Computed values

We ran GFN1-xTB (tight binding) on orthorhombic Ti$_{3}$GeO$_{8}$ in Cmmm, orthorhombic (+2.4% biaxial strain in the (010) plane) and found that its cell volume per atom is 9.6 Å3/atom. We ran r2SCAN meta-GGA on trigonal Ti$_{3}$Mo$_{3}$Al$_{2}$C$_{4}$ in P-3m1, trigonal and found that its E$_{form}$ is -0.61 eV/atom. We ran GFN1-xTB (tight binding) on a 2D form of CuCl and found that its lowest optical phonon frequency at Γ (imaginary shown as negative) is 24.77 cm-1. We ran DFT-LDA on cubic YPtBi in F-43m, cubic (-4.5% biaxial strain in the (111) plane) and found that its cell volume per atom is 22.9 Å3/atom. We ran DFT (PBE) on orthorhombic Ti$_{3}$VO$_{8}$ in Immm, orthorhombic (-1% uniaxial strain along [010]) and found that its cell volume per atom is 10.4 Å3/atom. We ran PET-OMat-S+D3(BJ) (machine-learned potential) on ordered In₀.₂₅Ga₀.₂₅Al₀.₅P in R3m (uniaxial [0001] strain of -1.5%) and found that its cell volume per atom is 21.3 Å3/atom. We ran HSE06 hybrid DFT on cubic TaFe$_{2}$Al in Fm-3m, cubic (on the lattice of CrFe2Al) and found that its calculated minimum direct band gap is 1.403 eV and its max. atomic spin moment m$_{s}$ is 0.000 μ_B. When orthorhombic Ni$_{3}$AgCu$_{2}$Sn$_{2}$ in Pmm2, orthorhombic is calculated with DFT (PBE), the lattice parameter a is 4.355 Å, the length of lattice vector b is 5.721 Å, the lattice constant c is 4.661 Å, the crystal density is 9.274 g/cc and the average nearest-neighbor distance is 2.649 Å. When rhombohedral BiOF in R-3m, rhombohedral is calculated with DFT (PBEsol) (remark: without LO-TO splitting), the highest-frequency Γ mode without LO–TO splitting is 474 cm-1. We ran DFT (PBE) on trigonal Hf$_{2}$VN$_{3}$ in P-3m1, trigonal (remark: doubtful) and found that its N(E) within ~0.2 eV of E$_{F}$ is 0.490 states/eV per atom. As measured, unstrained BaSe (NaCl type, Fm-3m) has a smallest direct gap of 3.66 eV (single crystal, 2 K, direct gap at X point). We ran GW (G0W0@PBE) on cubic BaSe in Fm-3m, cubic (on the lattice of SrSe) and found that its calculated minimum direct band gap is 2.890 eV. As measured, BP (F-43m) has an electron mass of 0.67 m_e (zincblende, 300 K). When zinc-blende BP in F-43m, cubic is calculated with WC, the average electron effective mass is 0.31 m0. When hexagonal Ni$_{2}$AgIn in P-6m2, hexagonal (+1.5% biaxial strain in the (0001) plane) is calculated with DFT (PBEsol), the N(E) within ~0.4 eV of E$_{F}$ is 0.734 states/eV per atom, the E$_{strained}$ − E$_{unstrained}$ is 3.882 meV per atom and the mean in-plane stress (negative in compression) is 2.723 GPa. When monoclinic VPtTe$_{4}$ in P2/m, monoclinic (-1.6% uniaxial strain along [100]) is calculated with PBE+D3(BJ), the largest Te–ligand distance in the first coordination shell is 2.738 Å and the mean lateral strain ε$_{lat}$ is 0.478 %. When tetragonal Sr$_{2}$HfTiO$_{6}$ in P4/mmm, tetragonal (at 20 GPa) is calculated with DFT (PBE), the lattice parameter a is 5.524 Å, the lattice constant c is 3.936 Å, the crystal density is 6.880 g/cc, the average nearest-neighbor distance is 2.091 Å, the shortest Hf–neighbor distance in the first coordination shell is 1.968 Å and the largest Hf–ligand distance in the first coordination shell is 2.010 Å. When rhombohedral BaHgF$_{4}$ in R-3m, rhombohedral is calculated with rev-vdW-DF2 (remark: doubtful: it includes the strain energy of another functional's geometry), the E$_{form}$ is -2.69 eV/atom.